Calculated properties

Formula, Space group, Functional, Remark, Result
carbon dioxide, "C222_1, no. 20", DD-RSH-CAM, -, theoretical minimum direct energy gap 12.01 eV
Mo2RuCo5, "Amm2, no. 38", DFT-r2SCAN, "doubtful: a missing or small moment may come from starting with too little spin, or none", ΔH_f 0.12 eV/atom